formula, case, functional, remark, "relative Gibbs energy of the pre-reactive complex (25 °C, separated reactants as zero) [kJ mol⁻¹]", "Gibbs energy of the transition state relative to the separated reactants (2 Si-O bonds form, Si-Si breaks, O-O breaks and 2 H transfers, 25 °C) [kJ/mol]", ΔGPC relative to isolated reactants (T = 25 °C) [kJ mol⁻¹]
the aqueous oxidation of the Si-Si bond of SiH3-SiH3 (a cluster model of silicon) by H2SO5, "3 further explicit waters, etchant at 1 mol/L, its parts already together, one-step oxidation", LC-ωPBE-D3(BJ)/SMD//B3LYP-D4, this method missed its lab check, 26.4, 153.6, -477.1